{"compound": "ZnO", "system": "Zn-site Cu next to a vacant O site, charge 0, spin 1/2, about Cs symmetry, nucleus: Zn with 3 O at 2.01 Å, 3.03 Å from the atom with the most spin, mean of 2 alike", "method": "DD-PBE0 on HSE06 geometries", "remark": "this charge is never the stable one", "⁶⁷Zn quadrupolar coupling constant C_Q [MHz]": 3.45, "spin-up minus spin-down electron count in the atom's Voronoi cell [electrons]": -0.003}
{"compound": "CuCp adsorbed on Al/Cu-terminated η2-CuAl(001) (axes b < c < a)", "method": "optB88-vdW//rev-vdW-DF2", "remark": "the same calculation in rev-vdW-DF2 missed its lab check", "formation energy E_f with respect to solid copper and gaseous CH₄ and H₂ [eV]": 5.23}
{"compound": "bare TiN(100)", "system": "I atom (bonded to Ti of the surface; one of 4 alike) of intact adsorbed SiI4, coverage 0.86 per nm²", "method": "r2SCAN ΔSCF on r2SCAN+rVV10 geometries", "remark": "its lab check passed, but had no case like this; partly dissociated, with a bond stretched by over 18%; at best metastable, as a reacted form is lower", "E_B(I 3d5/2) (E_F = 0, calibrated to one experimental line) [eV]": 619.06}
{"compound": "amorphous InGaZnO₄ surface at a coverage of 6.9 OH per nm²", "system": "Cl atom (in AlCl; bonded to Al; accepting an H bond from O) of the adsorbed product of the step O-H* + O-AlMeCl* → (O)2AlCl* + CH4 (earlier: AlMe2Cl monomer binds at O-H and loses Me as CH4), adsorbed at a surface density of 0.86 × 10¹⁴ per cm²", "method": "HSE06 ΔSCF on r2SCAN+rVV10 geometries", "remark": "its lab check passed, but had no case like this; one small patch, and a learned potential made the glass; the surface is metastable, as it has a lower form; the product may have lower forms", "Cl 2p3/2 binding energy (referenced to the vacuum level of the adsorbate-free surface, calibrated to one measured line) [eV]": 203.36}
{"compound": "amorphous GeO2", "system": "one H2O molecule, at one cell's bottleneck, in a ring of 9 Ge and 9 O atoms, centred 2.26 Å from the nearest atom of the undisturbed glass, closest contact H to O 1.86 Å", "method": "PBE0-D3(BJ) on r2SCAN+rVV10 geometries", "remark": "not checked against measurements; a learned potential made the glass; a lower path may be missing", "percolation barrier for permeation through the glass, measured from the free gas [eV]": -0.01, "percolation barrier for diffusion through the glass, measured from the deepest site [eV]": 0.76}
{"compound": "bare monoclinic HfO2(-111)", "system": "reaction ZnEt2 → ZnEt* + Et* (dissociative adsorption), 1.31 nm² cell", "method": "r2SCAN+rVV10", "vacuum-referenced highest occupied level of the unreacted slab [eV]": -6.86, "E_LUMO − E_vac of the slab before reaction [eV]": -2.34, "transition-state shift in the cell's outward dipole with respect to the surface before the reaction step [e Å]": 0.13}
{"compound": "amorphous InGaZnO_x (In/Ga/Zn molar ratio 3/2/1)", "system": "O vacancy holding one H (charge 0; as H on metal; the missing O was bonded to 4 In; nearest metals In at 2.1 Å, In at 2.1 Å, In at 2.1 Å, In at 2.6 Å and In at 2.9 Å)", "method": "LAK on r2SCAN geometries", "remark": "not checked against measurements; a learned potential made the glass; it may ionize in a larger cell; this form is never the stable one in HSE06", "rms EPR linewidth ΔB_rms (whole pattern, In, Ga and H hyperfine structure) [mT]": 338.4, "second-moment width √M_2 of the full In, Ga and H ESR hyperfine envelope omitting the nucleus with the largest share of M_2 [mT]": 200.0, "spin participation ratio (as a fraction of a cell of about 170 atoms)": 0.045}
{"compound": "amorphous In-Ga-Zn oxide (In:Ga:Zn = 2:1:2)", "system": "O atom (bonded to 2 In and 1 Ga; 2.85 Å from the defect) at interstitial H (charge -1; as a hydroxyl; nearest metals Zn at 2.6 Å, In at 2.6 Å, In at 2.9 Å, In at 2.9 Å and In at 3.0 Å)", "method": "r²SCAN", "remark": "not checked against measurements; a learned potential made the glass; it may ionize in a larger cell; metals trap two of the electrons, and in HSE06 such forms are almost never as stable as charge +1; without the cell's charged background, about 0.2 eV higher per unit of positive charge; with the core hole its sign may differ", "initial-state contribution to the O 1s binding energy shift from the average over O atoms in the defect-free film [eV]": -0.71, "defect-induced initial-state shift in the O 1s binding energy of the same atom [eV]": -0.20}
{"compound": "substitutional N on an O site near the amorphous SiO₂/amorphous InGaZnO₄ interface", "system": "within non-crystalline SiO₂, 1.3 Å from interface no. 1", "method": "TASK", "remark": "one site in one model; shallow levels aren't counted", "stable charge state at the VBM of amorphous InGaZnO₄ [e]": 0.00, "defect charge state with the Fermi level at the conduction band edge of amorphous InGaZnO₄ [e]": -1}
{"compound": "splitting of adsorbed SiBrCl₃ into adsorbed SiCl₃ and one bromine adatom on the silicon-terminated (210) face of HfSi (axis lengths b < c < a)", "method": "r2SCAN+rVV10//rev-vdW-DF2", "remark": "not checked against measurements", "reaction energy for separately adsorbed reactants and products [eV]": -2.16}
{"compound": "MoC", "space_group": "No. 187", "system": "vacancy-assisted Mn migration, replacing molybdenum, with a molybdenum-site vacancy as its partner", "method": "r²SCAN", "remark": "not checked against measurements", "impurity–vacancy binding energy (positive if attractive) [eV]": 0.12}
{"compound": "amorphous InGaZnO_x (In/Ga/Zn molar ratio 10/1/1)", "system": "Ga atom (with a share of the trapped electrons; neighbours O at 1.84, 1.88 and 1.91 Å; nearest metal In at 2.86 Å; 1.61 Å from the defect) at an O vacancy with one H 2.7 Å away (charge -1; as H on metal; the missing O was bonded to 3 In; the metals nearest to the vacant site are Ga at 1.6 Å, In at 2.1 Å, In at 2.1 Å, In at 2.2 Å and In at 3.9 Å)", "method": "r2SCAN ΔSCF", "remark": "not checked against measurements; a learned potential made the glass; it may ionize in a larger cell; metals trap two of the electrons, and in HSE06 such forms are almost never as stable as charge +1; without the cell's charged background, about 0.2 eV higher per unit of positive charge", "E_B(Ga 2p) − ⟨E_B(Ga 2p, defect-free film)⟩ [eV]": -0.38}
{"compound": "added K atom in a-Ti₃₈B₂₅N₃₇", "system": "relaxed from the largest voids, site-averaged", "method": "RPBE on r2SCAN geometries", "remark": "the same calculation in r2SCAN missed its lab check; a learned potential made the glass; other atoms move most in some hops; single hops understate the barrier to diffusion", "lowest barrier for a single hop [eV]": 2.24, "transition-state solution energy for the easiest hop, relative to bulk potassium [eV]": 5.23}
{"compound": "H_i in a-In-Ge-O (In:Ge = 5:1)", "method": "HISS", "remark": "a learned potential made the glass; leaves out levels buried in the valence band", "standard deviation among sites of the filled Kohn-Sham level of hydrogen, charge state -1 [eV]": 0.20}
{"compound": "HfSiO₄", "space_group": "No. 141", "system": "Hf-site Zn, M_tot = 1 μ_B at q = +1, M_tot = 0 μ_B at q = 0", "method": "HSE06 + one-dimensional multiphonon theory", "remark": "the same atoms are lower as another defect; the carrier changes its orbital on the way; from an extrapolated curve; such values missed their lab check badly, and real capture can be far faster", "direct multiphonon hole capture cross-section at 300 K, charge state 0 [cm²]": 1.8e-15, "direct multiphonon hole capture cross-section at 150 K, charge state 0 [cm²]": 6e-16, "direct multiphonon hole capture cross-section at 450 K, charge state 0 [cm²]": 3.3e-15, "C_p (300 K, direct multiphonon capture, defect charge q = 0 before capture) [cm³/s]": 1.1e-08, "E_a of the hole-capture cross-section σ_p(T) around 300 K (initial charge state q = 0) [eV]": 0.04}
{"compound": "GaN", "system": "N-site P next to the N self-interstitial, charge 0, spin 1/2, about Cs symmetry, nucleus: Ga with 4 N at 1.91 to 1.96 Å, 4.7 Å from the atom with the most spin, mean of 2 alike", "method": "DD-PBE0 on HSE06 geometries", "⁶⁹Ga quadrupole coupling constant [MHz]": 8.02, "spin-up minus spin-down electron count in the atom's Voronoi cell [electrons]": 0.004}
{"compound": "gaseous Ti(tBu)(OMe)3", "system": "name: (tert-butyl)trimethoxotitanium", "method": "ωB97M-V//ωB97X-D3(BJ)", "weight of C-centered 2p orbitals in the vertical-ionization hole orbital [%]": 52, "weight of Ti-centered 3d orbitals in the vertical-ionization hole orbital [%]": 22, "weight of H-centered 1s orbitals in the vertical-ionization hole orbital [%]": 16, "rms radius of the orbital vacated by ionization without geometry relaxation [Å]": 1.7}
{"compound": "AlN", "system": "Al-site Co, charge -1, spin 3/2, about C3v symmetry, nucleus: Al with 4 N at 1.89 Å, 4.99 Å from the atom with the most spin", "method": "r2SCAN on HSE06 geometries", "remark": "the isotropic part lacks core polarization", "isotropic ²⁷Al HFCC [MHz]": 1.39, "²⁷Al anisotropic hyperfine constant b (A∥ = a + 2b) [MHz]": 0.27}
{"compound": "non-crystalline In-Zn oxide of metal composition In:Zn = 5:1", "system": "O atom (neighbours Zn at 2.03 Å (which has 4 O), In at 2.15 Å (6 O), In at 2.15 Å (6 O), In at 2.39 Å (6 O)), sample 4, generated by quenching, no defect introduced, smeared by 1 eV, energy axis anchored to the peak position measured for ZnO", "method": "r2SCAN with a full core hole", "remark": "such values missed their lab check; a learned potential made the glass", "E_onset (O K-edge, σ = 0.25 Mb) [eV]": 531.35, "normalized first moment of the O K-edge XAS spectrum over 528–548 eV [eV]": 538.06, "1st peak energy in O K-XANES (of 3 peaks) [eV]": 532.9, "O K-edge XAS peak position (peak 2 of 3) [eV]": 537.2, "photon energy at the 3rd of 3 O K-edge absorption maxima [eV]": 539.3}
{"compound": "the reaction Cu(dmap)* + H* → Cu* + Hdmap* on Al/Cu-terminated θ-CuAl2(101)", "system": "Hdmap: 1-dimethylamino-2-propanol, dmap: 1-dimethylamino-2-propoxide", "method": "harmonic transition-state theory on RPBE//rev-vdW-DF2", "remark": "the surface itself rearranges; only an estimate, as no saddle converged", "log₁₀(k_1/s⁻¹), forward step, per site with θ = 1 for each adsorbed reactant, T = 200 °C": -1.9, "log₁₀(k_1/s⁻¹), forward step, per site with θ = 1 for each adsorbed reactant, T = 300 °C": 0.9, "log₁₀(k_1/s⁻¹), forward step, per site with θ = 1 for each adsorbed reactant, T = 400 °C": 2.8, "base-10 logarithm of the per-site reverse rate constant in s⁻¹ at 300 °C and unit coverages": 7.5}
{"compound": "α-cristobalite SiO2(101) with 4.9 single silanols per nm²", "system": "band of the bend of OH bonded to Si (mixed with the Si-O stretch of OH bonded to Si; the 2nd highest in wavenumber of 3 such; one mode per cell) at the reacting site after the step O-H* + SiPh(OMe)3 → O-SiPh(OMe)2* + MeOH, 1.6 nm² cell", "method": "rev-vdW-DF2", "remark": "such values missed their lab check in r2SCAN+rVV10; the product may have lower forms", "harm. freq. [1/cm]": 906}
{"compound": "the reaction HCl* → Cl* + H* on Al-terminated Al3Ta(110) precovered with 8.6 Cl per nm²", "system": "1.4 nm² cell", "method": "rev-vdW-DF2", "remark": "the layer has a lower arrangement that the search missed; the surface itself rearranges; may include a further rebuilding of the surface", "d_TS(Cl-H), breaking bond [Å]": 1.49, "absolute value of the transition-state imaginary frequency, frozen slab [1/cm]": 449, "q_ads(TS), net Bader charge [e]": -0.36, "ZPE(TS) − ZPE(reactant state) [eV]": -0.10}
{"compound": "layered hexagonal AlN (constrained planar) with 16.7% of the cations replaced by Y in complete columns along the c axis", "system": "unstrained Al₄₀Y₈N₄₈ supercell", "method": "r2SCAN+rVV10", "remark": "not checked against measurements", "energy relative to the wurtzite phase [meV per formula unit]": 303.5}
{"compound": "amorphous In-Zn oxide (In:Zn = 2:1)", "system": "O atom (neighbours In at 2.13 Å (which has 6 O), In at 2.18 Å (5 O), In at 2.19 Å (6 O), In at 2.23 Å (4 O); 2.61 Å from the defect) at an O vacancy with one H 3.1 Å away (charge 0; as H on metal; the missing O was bonded to 3 In and 1 Zn; the metals nearest to the vacant site are In at 1.8 Å, In at 2.2 Å, In at 2.2 Å, In at 3.4 Å and In at 3.5 Å)", "method": "HSE06 on r2SCAN geometries", "remark": "a learned potential made the glass; the structure isn't a minimum in HSE06; this form is never the stable one in HSE06", "s-channel spin population in the atom's projector augmented-wave sphere [electrons]": 0.003, "n_p↑ − n_p↓ within the atomic PAW sphere [electrons]": 0.044}
{"compound": "m-ZrO₂", "system": "O-site H, O_3c site, defect charge +1, N_def = 1×10²⁰ cm⁻³, scattering by carriers omitted", "method": "HSE06 (partly with r2SCAN force constants) + T-matrix and Boltzmann transport", "remark": "the same calculation in r2SCAN missed its lab check on dopants that give free carriers; the defect's scattering is probably a little low; the host's anharmonic force constants fit less well than usual", "average phonon-defect scattering rate at 1.5 THz [ns⁻¹]": 0.59, "average phonon-defect scattering rate at 2 THz [ns⁻¹]": 1.9, "average phonon-defect scattering rate at 3 THz [ns⁻¹]": 14, "average phonon-defect scattering rate at 4 THz [ns⁻¹]": 40, "average phonon-defect scattering rate at 6 THz [ns⁻¹]": 51}
{"compound": "alpha-Ga₂O₃", "space_group": "No. 167", "system": "Ga-site P, charge state q = 0", "method": "HSE06 (partly with r2SCAN force constants) + T-matrix", "remark": "not checked against measurements", "lowest resonant phonon-scattering frequency, sharp or broad, from the scattering phase shifts [THz]": 4.0}
{"compound": "perovskite BaZrO3 with 2 Al for Zr and 1 O vacancy in 8 formula units", "system": "lowest arrangement found, stress-free, space group Amm2, pseudocubic axes a ≤ b ≤ c, single domain at 0 K and fixed strain", "method": "LDA", "remark": "the same calculation in r2SCAN+rVV10 missed its lab check", "lowest eigenvalue of ε(0)": 32.5, "intermediate principal static dielectric constant": 34.1, "highest principal value of the static permittivity tensor": 48.6}
{"compound": "added Pt atom in a-Ta₃₉Al₁₄N₄₇", "system": "relaxed from the largest voids, site-averaged", "method": "PBEsol on r2SCAN geometries", "remark": "not checked against measurements; a learned potential made the glass; an estimate, as the glass settled further at some sites", "solution energy relative to bulk Pt [eV]": -0.15}
{"compound": "amorphous Al₂O₃ with an unpassivated surface", "system": "ligand transfer O* + CF4 → O-CF3* + F*, which hands F to a top Al atom (originally bonded to 3 O), 1.11 nm² surface cell", "method": "transition-state theory on ωB97M-V//r2SCAN+rVV10", "remark": "not checked against measurements; one patch of a glass that a learned potential made", "common logarithm of the reaction frequency per free site in s⁻¹ at 150 °C, gas supplied at 1 Torr": -16.4, "common logarithm of the reaction frequency per free site in s⁻¹ at 250 °C, gas supplied at 1 Torr": -12.8, "common logarithm of the reaction frequency per free site in s⁻¹ at 350 °C, gas supplied at 1 Torr": -10.4, "log10 k (k in s⁻¹) at 150 °C, starting from the adsorbed state": -9.0, "log10 k (k in s⁻¹) at 250 °C, starting from the adsorbed state": -4.9, "log10 k (k in s⁻¹) at 350 °C, starting from the adsorbed state": -2.2}
{"compound": "C on Si's site with added H near the interface of SiO2 on 4H-SiC(11-20)", "system": "6.8 Å into the 4H-SiC from interface 1", "method": "HSE06", "remark": "one site in one model; shallow levels aren't counted", "stable charge state at the VBM of 4H-SiC [e]": 1, "stable defect charge in the n-type limit (E_F = E_CBM) of 4H-SiC [e]": -1}
{"compound": "cassiterite (SnO₂)", "system": "Sn-site Rh, charge 0, spin 1/2, about D2h symmetry, nucleus: Sn with 6 O at 2.06 to 2.07 Å, 3.18 Å from the atom with the most spin, mean of 2 alike", "method": "r2SCAN on HSE06 geometries", "remark": "the isotropic part lacks core polarization", "isotropic ¹¹⁹Sn hyperfine coupling constant A_iso [MHz]": 65.7, "axial component b of the tin-119 hyperfine tensor (A∥ = A_iso + 2b) [MHz]": -0.51}
{"compound": "bare Si(111)-2×2 with adatoms", "system": "band of the Si-H stretch of SiH bonded to three Si (one mode per cell) at the reacting site after the step AsH3(g) → AsH2* + H* (at an adatom and the nearest rest atom (bare Si and bare Si)), cell area 1.5 nm²", "method": "rev-vdW-DF2", "remark": "not checked against measurements; the product may have lower forms", "infrared intensity per cell for polarization perpendicular to the surface [km/mol]": 3.6}